Simulation summary

Calculations on TiNi6Ga (P4/mmm) with r2SCAN meta-GGA yield a DOS(E_F) of 0.59 per eV per atom. With r2SCAN meta-GGA, we obtain for La2MnIr3Si4 (P-4m2) a DOS(E_F) of 0.56 per eV per atom. With r2SCAN meta-GGA, we obtain for VRh8 (I4/mmm) a DOS(E_F) of 0.94 per eV per atom. With r2SCAN meta-GGA, we obtain for TiMnPt2 (P4/mmm) a DOS(E_F) of 0.74 per eV per atom. With r2SCAN meta-GGA, we obtain for La2Pd5Ga (I4mm) a DOS(E_F) of 0.30 per eV per atom. Calculations on AgAu (Pmma) with r2SCAN meta-GGA yield a DOS(E_F) of 0.25 per eV per atom. Calculations on Sc4CoNi2Pt (R-3m) with r2SCAN meta-GGA yield a DOS(E_F) of 0.46 per eV per atom. Calculations on YMg3Zn8 (P3m1) with r2SCAN meta-GGA yield a DOS(E_F) of 0.32 per eV per atom. With r2SCAN meta-GGA, we obtain for BaMg4Au4 (P42/nmc) a DOS(E_F) of 0.35 per eV per atom. With r2SCAN meta-GGA, we obtain for Ta3S5 (P1) a DOS(E_F) of 0.057 per eV per atom. Calculations on Zr3Al (Pmmn) with r2SCAN meta-GGA yield a DOS(E_F) of 0.78 per eV per atom. Calculations on Y6Al2N (Fm-3m) with r2SCAN meta-GGA yield a DOS(E_F) of 0.84 per eV per atom. With r2SCAN meta-GGA, we obtain for ScCuIn (P-62m) a DOS(E_F) of 0.33 per eV per atom. With r2SCAN meta-GGA, we obtain for YbPtP (P-6m2) a DOS(E_F) of 1.34 per eV per atom. Calculations on Zr2Pd2In (P4/mbm) with r2SCAN meta-GGA yield a DOS(E_F) of 0.54 per eV per atom. Calculations on CaRh2Zn2 (P4/mbm) with r2SCAN meta-GGA yield a DOS(E_F) of 0.34 per eV per atom. With r2SCAN+rVV10, we obtain for CaNiBi2 (P4/nmm) a DOS(E_F) of 0.58 per eV per atom. Calculations on Tl3CaPu2Te6 (C2/m) with r2SCAN+rVV10 yield a DOS(E_F) of 0.35 per eV per atom. With r2SCAN meta-GGA, we obtain for Ti6NbIr5 (Cmmm) a DOS(E_F) of 0.49 per eV per atom. Calculations on Na3PTe4 (I-43m) with r2SCAN+rVV10 yield a DOS(E_F) of 0.048 per eV per atom. Calculations on PaPtCu (P63/mmc) with r2SCAN meta-GGA yield a DOS(E_F) of 0.62 per eV per atom. Calculations on CaMgPtIn (Cmc21) with r2SCAN meta-GGA yield a DOS(E_F) of 0.38 per eV per atom. With r2SCAN meta-GGA, we obtain for Nb5Cu (P4/mmm) a DOS(E_F) of 1.01 per eV per atom. With r2SCAN+rVV10, we obtain for Y2NiSb4 (P-4m2) a DOS(E_F) of 0.41 per eV per atom.